Simulation summary

With WC, we obtain for a free-standing 2D crystal of TiTe2 a density of states within about 0.2 eV of the Fermi level of 0.472 states/eV per atom.

Calculations on orthorhombic La2ScCr in Pmm2 with LDA yield a density of states within about 0.2 eV of the Fermi level of 1.330 states/eV per atom, a spin polarisation near the Fermi level of -16.46 % and a largest spin moment on one atom of 2.866 μB.

With optB88-vdW, we obtain for cubic La3Al in Pm-3m (at the lattice parameters of La3Zn) (remark: doubtful) a density of states within about 0.2 eV of the Fermi level of 1.259 states/eV per atom and a mean Fermi velocity of 3.155 10⁵ m/s.

With SCAN, we obtain for hexagonal HfMoN2 in P-6m2 a density of states within about 0.2 eV of the Fermi level of 0.392 states/eV per atom and a mean Fermi velocity of 4.516 10⁵ m/s.

Calculations on Sc3TiN4 in Pm-3m (+1.5% biaxial strain in the (110) plane, other dimensions held) with PBE yield a density of states within about 0.2 eV of the Fermi level of 0.176 states/eV per atom, an energy relative to the unstrained cell of 7.748 meV/atom and a mean in-plane stress, positive in tension of 7.592 GPa.

With PBE+D3(BJ), we obtain for ReSTe in P63mc a density of states within about 0.2 eV of the Fermi level of 0.776 states/eV per atom, a shear modulus (Hill average) of 34.01 GPa, a Young's modulus (Hill average) of 85.51 GPa, an elastic constant C11 of 143.8 GPa, an elastic constant C12 of 27.73 GPa and an elastic constant C13 of 35.10 GPa.

With LDA, we obtain for HfZrTiN3 in Imm2 (+1.6% biaxial strain in the (001) plane, other dimensions held) a density of states within about 0.2 eV of the Fermi level of 0.406 states/eV per atom.

With PBEsol, we obtain for monoclinic Ti3PtSi4 in Pm a density of states within about 0.2 eV of the Fermi level of 0.637 states/eV per atom.

With PBE+D3(BJ), we obtain for In2Te3 in R-3m (at 4.5 GPa) a density of states within about 0.2 eV of the Fermi level of 0.268 states/eV per atom, a shear modulus (Hill average) of 21.82 GPa, a Young's modulus (Hill average) of 59.09 GPa, an elastic constant C11 of 102.8 GPa, an elastic constant C12 of 47.55 GPa and an elastic constant C13 of 53.92 GPa.

Calculations on hcp Ir ((0001) biaxial strain, ε = -1%) with r2SCAN yield a density of states within about 0.2 eV of the Fermi level of 1.118 states/eV per atom, an energy relative to the unstrained cell of 6.106 meV/atom and a mean in-plane stress, positive in tension of -6.790 GPa.

With r2SCAN+rVV10, we obtain for orthorhombic PtRu3Ge2Si2 in Amm2 a density of states within about 0.2 eV of the Fermi level of 0.367 states/eV per atom.

Calculations on rhombohedral Sc4IrCuAl2 in R-3m ((0001) biaxial strain, ε = -0.5%) with PBEsol yield a density of states within about 0.2 eV of the Fermi level of 0.608 states/eV per atom.

With PBEsol, we obtain for Pt7Li in Fm-3m (on the lattice of Pt7Cu) a density of states within about 0.2 eV of the Fermi level of 1.167 states/eV per atom, a shear modulus (Hill average) of 93.83 GPa, a Young's modulus (Hill average) of 250.0 GPa, an elastic constant C11 of 342.2 GPa, an elastic constant C12 of 201.3 GPa and an elastic constant C44 of 113.7 GPa.

With WC, we obtain for HfTaSi in Ima2 a density of states within about 0.2 eV of the Fermi level of 0.536 states/eV per atom.

With PBEsol+SOC, we obtain for trigonal WSiC2 in P3m1 a density of states within about 0.2 eV of the Fermi level of 0.257 states/eV per atom and a mean Fermi velocity of 4.619 10⁵ m/s.

Calculations on Ru5Co2MnNi2 in P4/mmm with PBEsol yield a density of states within about 0.2 eV of the Fermi level of 1.434 states/eV per atom, a spin polarisation near the Fermi level of -32.75 % and a largest spin moment on one atom of 2.505 μB.